DFT results

rev-vdW-DF2//r2SCAN+rVV10 gives the etch step I(g) → I (on the site's own Ge), with none of the surface's bonds parted (the first reaction of I• near the Ge-Ge back bond of (*Ge)3GeI) on Ge(111), with one H on each top Ge atom (1.25 nm² cell) (remark: r2SCAN+rVV10 missed its lab check on barriers; a barrierless path may exist; a lower path may exist; another bond may react more easily; its electronic state is in doubt; semilocal DFT tends to lower or remove radicals' barriers; the product is barely a minimum; the saddle may be that of another motion) a reverse activation barrier, Ea,rev of 0.02 eV.